CaAlNi4 [F-43m] (on the lattice of CaMgNi4) was studied in r²SCAN, where its mean distance to the nearest neighbour equals 2.573 Å and its mean distance from the Al site to its 16 nearest neighbours equals 2.906 Å.
Within r²SCAN, cubic AlIrMgTi [F-43m] (+2.4% (001) biaxial strain, out-of-plane dimension fixed) is found to have a mean distance to the nearest neighbour of 2.734 Å, a shortest distance from Al to its first shell of neighbours of 2.734 Å and a longest distance from Al to its first shell of neighbours of 2.734 Å.
Within r²SCAN, trigonal trimagnesium diantimonide (Mg3Sb2) [P-3m1] (+1.5% [0001] uniaxial strain, lateral dimensions fixed) is found to have a mean distance to the nearest neighbour of 2.886 Å, a shortest distance from Sb to its first shell of neighbours of 2.825 Å and a longest distance from Sb to its first shell of neighbours of 3.130 Å.
monoclinic CuRbSeTe2 [C2/c] (constrained to the RbAuSeTe2 lattice) was studied in r²SCAN, where its mean distance to the nearest neighbour equals 2.775 Å and its mean distance from the Cu site to its 2 nearest neighbours equals 2.514 Å.
tetragonal Al4RuY5 [P4/mmm] (constrained to the Sc5RuAl4 lattice) was studied in r²SCAN, where its mean distance to the nearest neighbour equals 2.879 Å and its mean distance from the Y site to its first shell of neighbours equals 2.986 Å.
Pd2MgCu3 [P4/mmm] (on the lattice of Pd2AgCu3) was studied in r²SCAN, where its mean distance to the nearest neighbour equals 2.586 Å and its mean distance from the Mg site to its 8 nearest neighbours equals 2.649 Å.
pyrite-type PbO2 [Pa-3] (+3% shear strain between [110] and [001]) was studied in r²SCAN, where its mean distance to the nearest neighbour equals 2.177 Å, its shortest distance from O to its first shell of neighbours equals 2.166 Å and its longest distance from O to its first shell of neighbours equals 2.219 Å.
tetragonal ordered Sn0.25Ge0.75 [P-4m2] (under +1.12% shear between [110] and [001]) was studied in r²SCAN, where its mean distance to the nearest neighbour equals 2.525 Å, its shortest distance from Sn to its first shell of neighbours equals 2.616 Å and its longest distance from Sn to its first shell of neighbours equals 2.624 Å.